Calculated properties

When Na2Pd2In intermetallic (Immm) is calculated with r2SCAN+rVV10, the formation energy per atom is -0.24 eV per atom. We ran r2SCAN on gallium boride (GaB6) (R-3m) and found that its crystal density is 3.30 g/cm³, its E_hull (compound itself excluded from the hull) is 137 meV/atom, its E_coh per atom is 5.57 eV per atom and its DOS(EF) is 0.12 per eV per atom.